Calculated properties

At the PET-OMat-S (machine-learned potential) level, Sc4AgNi2Zn (space group R-3m) shows a formation energy of -0.38 eV/atom.
According to GGA-PBEsol, YAgTeSe (space group P2/m) (remark: doubtful: the gap is so narrow that the bands may be inverted) has a reciprocal of the direction-averaged inverse hole effective mass of 0.156 mₑ.
According to SOGGA11, MnPtCoSn (space group F-43m) has a density of states N(E) averaged over approximately EF ± 0.2 eV of 0.827 states/eV per atom, a mean Fermi velocity ⟨vF⟩ of 3.123 10⁵ m/s, a spin polarization near the Fermi level of -51.33 % and a highest spin magnetic moment among all atomic sites of 3.698 μ_B.
At the HSE level, Mg5ZrTa3 (space group C2/c) (remark: doubtful: it includes the strain energy of another functional's geometry) shows a formation energy of 0.13 eV/atom.
According to r²SCAN, Cr3Ni2 (space group P4/mmm) (remark: doubtful) has an aggregate compressional wave velocity VP of 6.175 km s⁻¹, a polycrystalline transverse sound velocity of 3.530 km s⁻¹ and a Debye temperature from elastic constants of 503.9 K.
At the r²SCAN level, Pb3Zn2S5 (space group I-4m2) shows a density ρ of 5.435 g cm⁻³, a mean distance to the closest neighbouring atom of 2.560 Å, an a-axis lattice constant of 4.107 Å, a unit-cell parameter c of 33.07 Å and an average nearest-neighbor distance at the 4-coordinate Pb site of 2.831 Å.
At the PET-OMAD-S+D3(BJ) (machine-learned potential) level, copper nitride (Cu3N) (space group Pm-3m) (+1.6% equibiaxial strain in (110)) shows an E(ε) − E(0) of 3.585 meV per atom and a mean biaxial stress (tension positive) of 2.711 GPa.
According to SevenNet-l3i5 (machine-learned potential), EuCu (space group P63/mmc) has an elastic stiffness constant C44 of 4.30 GPa, a Poisson's ratio (Hill) of 0.352, an aggregate compressional wave velocity VP of 2.276 km s⁻¹, a polycrystalline transverse sound velocity of 1.089 km s⁻¹ and a Debye temperature from elastic constants of 119.5 K.
According to HSE, NaCl-type indium arsenide has a density of states N(E) averaged over approximately EF ± 0.2 eV of 0.455 states/eV per atom and a mean Fermi velocity ⟨vF⟩ of 9.410 10⁵ m/s.
According to v2-sregTM, Ca4Ir4Si3Ge (space group R3) has a theoretical energy gap of 0.00 eV.
According to GGA-PBEsol, Nb2Rh2TlSb (space group I-42d) has a theoretical energy gap of 0.36 eV.
According to PBEsol+DMFT, CrCo2Ge (space group P4/mmm) (at 6 gigapascals) has a largest long-lived d-shell local moment in the paramagnetic state of 2.777 μ_B and a largest instantaneous d-shell magnetic moment of 3.193 μ_B.
According to HSE, Li3NpS4 (space group Pmmm) has a theoretical energy gap of 0.00 eV.
According to GGA-PBEsol, Sn3Be2Se4Te (space group R3m) (fixed Cd3Be2Se4Te cell) has a density of states N(E) averaged over approximately EF ± 0.2 eV of 0.310 states/eV per atom.
According to r2SCAN-L, D022 TaPd3 (space group I4/mmm) (at 10 gigapascals) has a density of states N(E) averaged over approximately EF ± 0.2 eV of 0.352 states/eV per atom and a mean Fermi velocity ⟨vF⟩ of 5.393 10⁵ m/s.
At the GGA-PBEsol level, Fe5GaAl4 (space group P4/mmm) shows a density of states N(E) averaged over approximately EF ± 0.2 eV of 1.085 states/eV per atom, a spin polarization near the Fermi level of -72.42 %, a highest spin magnetic moment among all atomic sites of 0.802 μ_B, a magneto-crystalline anisotropy energy per atom (positive values indicate an easy axis) of 0.000 meV per atom, a MCA energy density (+ easy axis, − easy plane) of 0.003 MJ/m³ and an orbital magnetic moment of the most magnetic element of 0.042 μ_B.
At the vdW-DF-C09 level, stannite-type CuMn2InSe4 (space group I-42m) (-0.5% [110] uniaxial strain) shows a highest spin magnetic moment among all atomic sites of 4.433 μ_B.
According to HSE06+D3(BJ), BiAsTe3 (space group C2/m) has a V/N of 29.7 Å3/atom.
At the r²SCAN level, CaCu5As4 (space group P-3m1) shows a formation energy of -0.19 eV/atom.
According to GGA-PBEsol, WNi3 (space group P63/mmc) (+2.4% equibiaxial strain in (11-20)) has a V/N of 11.9 Å3/atom.
At the GGA-PBEsol level, Fe3Sn2 (space group R-3m) shows a V/N of 15.5 Å3/atom.
At the optPBE-vdW level, CaMgSn2Al (space group I-4m2) shows a V/N of 26.5 Å3/atom.
According to SG4, K2AuCuSe2 (space group C2/m) (on the lattice of Rb2AuCuSe2) has an isotropic shear modulus μ (Hill approximation) of 5.41 GPa, a VRH Young's modulus of 13.68 GPa, a Poisson's ratio (Hill) of 0.265, an aggregate compressional wave velocity VP of 2.050 km s⁻¹ and a polycrystalline transverse sound velocity of 1.159 km s⁻¹.
At the DD-RSH-CAM level, C10H6N2O4 (space group P-1) (at 3 gigapascals) shows a theoretical smallest direct gap of 3.662 eV.
According to rev-vdW-DF2, InGaCl6 (space group C2) has a median photon energy of the optical transitions of 8.192 eV.
At the MACE-MPA-0 (machine-learned potential) level, Li7Mn5O12 (space group P2/m) (-1% biaxial strain in the (100) plane) shows an E(ε) − E(0) of 1.896 meV per atom and a mean biaxial stress (tension positive) of -3.161 GPa.
According to GGA-PBEsol, KGaGeO4 (space group I-4) (I-4 chemical order, 33% hetero-pairs) has a configurational energy relative to the ordered I-4 structure containing 100% unlike pairs of 63.08 meV per atom.
According to LDA, NiAgPd3Al (space group P-6m2) (remark: doubtful) has a density of states N(E) averaged over approximately EF ± 0.2 eV of 0.477 states/eV per atom.
According to GGA-PBEsol, LaCoGe (space group I41md) has a density of states N(E) averaged over approximately EF ± 0.2 eV of 0.824 states/eV per atom, an isotropic shear modulus μ (Hill approximation) of 27.24 GPa, a VRH Young's modulus of 75.01 GPa, an elastic stiffness constant C11 of 151.3 GPa, an elastic stiffness constant C12 of 61.24 GPa and an elastic stiffness constant C13 of 85.91 GPa.
At the r²SCAN level, RuRh (space group P-3m1) (+3% uniaxial deformation along [11-20], cell otherwise fixed) shows a theoretical energy gap of 0.00 eV.
At the r2SCAN+D3(BJ) level, beta-acetonitrile (C2H3N) (at 2 gigapascals) shows a CBM effective mass of 1.02 mₑ.
At the MACE-MPA-0 (machine-learned potential) level, RuCo3Ni (space group Imm2) shows an isotropic shear modulus μ (Hill approximation) of 115.5 GPa, a VRH Young's modulus of 293.7 GPa, a highest Γ-point phonon frequency of the simulation cell of 221.5 1/cm, a Poisson's ratio (Hill) of 0.271, an aggregate compressional wave velocity VP of 6.198 km s⁻¹ and a polycrystalline transverse sound velocity of 3.473 km s⁻¹.